Simulation summary

a shorted capacitor of tetragonal (P4mm) PbZr0.5Ti0.5O3 (001) between Ru(0001) electrodes, 11 cation planes thick, ending in PbO, ordered alloy, hcp Ru strained to fit the film, single domain, at the interface that the polarization points away from / r2SCAN+rVV10 (remark: not checked against measurements; an interface reacted) / number of contacts per unit area between film O and electrode Ru atoms 14.7 per nm² / min. contact length (film O to electrode Ru) 2.02 Å / average O(film)–Ru(electrode) bond length 2.13 Å / number of contacts per unit area between film Pb and electrode Ru atoms 16.8 per nm² / min. contact length (film Pb to electrode Ru) 2.81 Å / average Pb(film)–Ru(electrode) bond length 3.15 Å